| formula | system | theory | remark | result |
|---|---|---|---|---|
| a parallel bilayer of CdI2-type ZnBr2 on PtSe2 sliding from AbC AbC to AbC BcA stacking | sites lettered from the bottom, anions in capitals, strained to a common lattice | HSE06-D3(BJ) on r²SCAN+rVV10 geometries | not checked against measurements | Δ(V_vac,top − V_vac,bottom) -53.2 mV; switchable 2D polarisation (half the magnitude of the change in vertical dipole per unit area) 0.236 pC/m |
| SnSSe-on-ZrSe2 bilayer, with the SnSSe layer ordered Se-Sn-S upward, going from AbC AcB to AbC BaC stacking by sliding | anion positions in capital letters, lowest plane first, strained to remove the lattice mismatch | HSE06-D3(BJ) on r²SCAN+rVV10 geometries | not checked against measurements | Δ(V_vac,top − V_vac,bottom) -91.1 mV; switchable 2D polarisation (half the magnitude of the change in vertical dipole per unit area) 0.403 pC/m |
| a bilayer of ZrSSe (S-Zr-Se from the bottom) on ZrSe2 sliding from AbC AbC to AbC BcA stacking | sites lettered from the bottom, anions in capitals, strained to a common lattice | LDA | not checked against measurements; rough, as the gap is nearly or fully closed | Δ(V_vac,top − V_vac,bottom) -103.3 mV; switchable 2D polarisation (half the magnitude of the change in vertical dipole per unit area) 0.457 pC/m; sliding barrier starting from the AbC AbC stacking configuration 45.22 meV per unit cell; sliding barrier normalized by interface area, out of AbC AbC stacking 3.851 meV/Å^2; interlayer slip barrier from AbC BcA stacking 0.49 meV per unit cell; interlayer shear strength τ_s out of AbC AbC stacking 612 MPa |
| SnSSe-on-HfSe2 bilayer, with the SnSSe layer ordered Se-Sn-S upward, going from AbC AcB to AbC BaC stacking by sliding | anion positions in capital letters, lowest plane first, strained to remove the lattice mismatch | HSE06-D3(BJ) on r²SCAN+rVV10 geometries | not checked against measurements | Δ(V_vac,top − V_vac,bottom) -72.5 mV; switchable 2D polarisation (half the magnitude of the change in vertical dipole per unit area) 0.321 pC/m |